Task: estimate the r²SCAN+rVV10 result for TmPO4 [I41/amd].
Answer: frequency of the highest optical mode at Γ with LO–TO splitting 1200 cm-1

Task: estimate the vdW-DF-cx result for rhombohedral Sb [R$\bar{3}$m].
Answer: B$_{0}$ 43 GPa
Experimentally, it has a bulk modulus of 41.1 GPa (298 K).